WTaCN (space group Pmm2); AM05 (remark: doubtful: it includes the strain energy of another functional's geometry); energy of formation: -0.71 eV per atom
Cu3PtNiCo (space group P3m1), 2 + 2 superlattice; PBEsol; volume: 11.9 Å³ per atom